Computed values

orthorhombic SrPdNiGa5 in Imm2, No. 44 by PET-OMat-S (machine-learned potential) -> bulk modulus B0 69 GPa
tetragonal Mo2Pd3 in I4/mmm, No. 139 by MEAM (force field) (remark: doubtful: it relaxed to a cell whose proportions differ from the given one's by over 8%) -> bulk modulus B0 233 GPa
monoclinic Ag4Hg2SeSI4 in Cm, No. 8 by PBEsol -> bulk modulus B0 29 GPa
rhombohedral VP2S6 in R3, No. 146 by PET-OMat-S+D3(BJ) (machine-learned potential) -> bulk modulus B0 21 GPa
tetragonal CuAl2Se4 in I-42m, No. 121 by PET-OMat-S (machine-learned potential) -> bulk modulus B0 34 GPa
tetragonal CaCoNiSi2 in I-4m2, No. 119 by PET-OMat-S (machine-learned potential) -> bulk modulus B0 104 GPa
monoclinic AgAuSb2Te2 in Cm, No. 8 by PET-OMat-S (machine-learned potential) -> bulk modulus B0 25 GPa
tetragonal ScMn2Ga4 in I4/mmm, No. 139 by MACE-MPA-0 (machine-learned potential) -> bulk modulus B0 80 GPa
orthorhombic Fe3Ir3Co8 in Cmmm, No. 65 by SevenNet-0 (machine-learned potential) -> bulk modulus B0 206 GPa
cubic LaYCu2 in Fm-3m, No. 225 by PET-OMat-S (machine-learned potential) -> bulk modulus B0 60 GPa
monoclinic PbCd2Se3 in C2/c, No. 15 by MACE-MPA-0 (machine-learned potential) -> bulk modulus B0 47 GPa
rhombohedral BaSr2V2O8 in R3m, No. 160 by PET-OMAD-S+D3(BJ) (machine-learned potential) -> bulk modulus B0 90 GPa